HSE predicts that H on O's site in wurtzite BeO in P63mc (remark: this charge state isn't settled) has a distance from the H atom to its nearest neighbour, Be (charge -3) of 1.36 Å and a displacement of the H atom from the lattice site (charge -3) of 1.44 Å.
HSE06 on r2SCAN geometries gives an O atom (bonded to 3 In and 1 Ga; 2.92 Å from the defect) at an O vacancy holding two H (charge 0; as two H on metals; the missing O was bonded to 1 In and 2 Ga; nearest metals Ga at 1.9 Å, Ga at 2.0 Å, In at 2.2 Å, In at 3.2 Å and Ga at 3.2 Å) in a-InGaO (In:Ga = 1:1) (remark: such values missed their lab check; a learned potential made the glass) a quadrupole coupling C_Q of ¹⁷O of 2.96 MHz.
r2SCAN on r2SCAN+rVV10 geometries predicts that a C atom (in C5H7O; bonded to H and 2 C) of reacted acetylacetone (enol) (split into C5H7O (on Si) and OH (on Si)) on bare Si(100), with buckled dimers (p(2×2)) (coverage 0.85 per nm²) (remark: other products may be lower) has a Bader charge of C (ground state) of 0.00 e.
r²SCAN predicts that a Ga atom (bonded to 4 O; 3.33 Å from the defect) at an O vacancy (charge +2; the missing O was bonded to 1 In and 2 Ga; nearest metals Ga at 1.9 Å, Ga at 2.0 Å, In at 2.4 Å, Ga at 3.3 Å and Ga at 3.5 Å) in amorphous InGaZnO4 of low density (4.75 g/cm³) (remark: not checked against measurements; a learned potential made the glass; without the cell's charged background, about 0.2 eV higher per unit of positive charge; with the core hole its sign may differ) has an initial-state Ga 1s binding-energy shift (relative to its element's mean in the defect-free film) of 0.10 eV and an initial-state Ga 1s binding-energy shift (relative to the same atom without the defect) of 0.36 eV.
ωB97X-D3(BJ) predicts that gaseous MoMe3⁻ (quintet, anion of: trimethylmolybdenum) (remark: a ground state's spin is unsure) has a zero-point energy of 2.736 eV.
r2SCAN+rVV10 gives a freestanding (001)-oriented ZrO2 thin film 6 cation layers thick, cut from the ferroelectric orthorhombic Pca2_1 phase (c as polar axis, positive polar surface decorated with F⁻ and negative one with H⁺, areal density 1 per 27 Å² each) (remark: not checked against measurements) a mean bond length of O bound to 4 cations (at the polarization's positive face) of 2.20 Å and a mean Bader charge of O bound to 4 cations (at the polarization's positive face) of -1.36 e.
RPBE//r2SCAN+rVV10 gives the reaction HfBr4* → Hf vacancy + HfBr4(g) at a top Hf atom (originally bonded to 4 O and 3 Cl) on chlorinated monoclinic HfO2(-111), with 9.2 Cl per nm² (1.31 nm² cell) (remark: not checked against measurements; includes the strain of a crowded layer; may include a rearrangement of the surface) a desorption energy of the etch product of -0.56 eV.
GGA-PBEsol predicts that the band of the O-H stretch of OH bonded to Si (2 modes per cell) at the reacting site before the step O-H* + Si2Cl6 → O-Si(SiCl3)Cl2* + HCl (SiCl3 = trichlorosilyl) on a-SiO2 (4.1 OH/nm²) (1.5 nm² surface cell) (remark: such values missed their lab check in r2SCAN+rVV10; one small patch, and a learned potential made the glass) has a harmonic wavenumber (intensity-weighted mean) of 3742 cm-1.